Simulation summary

When a sheet of NiO is calculated with LDA, the density of states within about 0.4 eV of the Fermi level is 1.067 states/eV per atom, the spin polarisation near the Fermi level is -29.38 %, the largest spin moment on one atom is 0.606 μB and the highest zone-centre vibration of the computed cell is 629.2 cm⁻¹.
We ran PBEsol on rhombohedral Li2Mn3GaO8 (R-3m) (at 4 gigapascals) and found that its density of states within about 0.4 eV of the Fermi level is 0.230 states/eV per atom, its spin polarisation near the Fermi level is -97.70 % and its largest spin moment on one atom is 2.495 μB.
We ran LDA on tetragonal HfCo4Al8 (I4/mmm) (+4.5% equibiaxial strain in (110)) and found that its density of states within about 0.4 eV of the Fermi level is 0.637 states/eV per atom.
When trigonal C7Si5 (P3m1) is calculated with LDA, the density of states within about 0.4 eV of the Fermi level is 0.183 states/eV per atom.
When tetragonal LaEuP2O8 (I-4m2) is calculated with PBEsol, the density of states within about 0.4 eV of the Fermi level is 0.712 states/eV per atom, the spin polarisation near the Fermi level is 93.89 % and the largest spin moment on one atom is 6.025 μB.
We ran LAK on tetragonal Mg7V (I4/mmm) ((110) biaxial strain, ε∥ = +2.4%, ε⊥ = 0) and found that its density of states within about 0.4 eV of the Fermi level is 0.454 states/eV per atom and its largest spin moment on one atom is 2.815 μB.
When monoclinic WGeSi (Cm) (uniaxially strained by +0.8% along [001]) is calculated with PBE, the density of states within about 0.4 eV of the Fermi level is 0.200 states/eV per atom.
We ran GFN1-xTB (tight binding) on W2MoS9 (Cmmm) (at 4.5 GPa) and found that its density of states within about 0.4 eV of the Fermi level is 0.294 states/eV per atom.
We ran revTPSS on CoTe2 (Pa-3) and found that its density of states within about 0.4 eV of the Fermi level is 0.668 states/eV per atom.
When monoclinic VSnS4 (P2/m) is calculated with r2SCAN (remark: not the ground state), the density of states within about 0.4 eV of the Fermi level is 0.410 states/eV per atom and the largest spin moment on one atom is 1.070 μB.
When AgCu3O8 (Amm2) is calculated with r2SCAN+rVV10, the density of states within about 0.4 eV of the Fermi level is 0.540 states/eV per atom.
We ran rev-vdW-DF2 on trigonal B2NP (P3m1) and found that its density of states within about 0.4 eV of the Fermi level is 0.233 states/eV per atom.
We ran RPBE on Zn2SnO4 (Pbam) (on the lattice of Cd2SnO4) (remark: doubtful) and found that its density of states within about 0.4 eV of the Fermi level is 0.043 states/eV per atom.
We ran r2SCAN on V2H (I41/amd) (-2% biaxial strain in the (001) plane) and found that its density of states within about 0.4 eV of the Fermi level is 0.651 states/eV per atom and its mean in-plane stress, positive in tension is -8.499 GPa.
We ran optB88-vdW on Ti2V2S7Se (Pm) and found that its density of states within about 0.4 eV of the Fermi level is 0.451 states/eV per atom, its spin polarisation near the Fermi level is -11.42 % and its largest spin moment on one atom is 0.686 μB.
We ran PBE on trigonal WHfS4 (P-3m1) (in the unit cell of WMoS4) and found that its density of states within about 0.4 eV of the Fermi level is 0.160 states/eV per atom.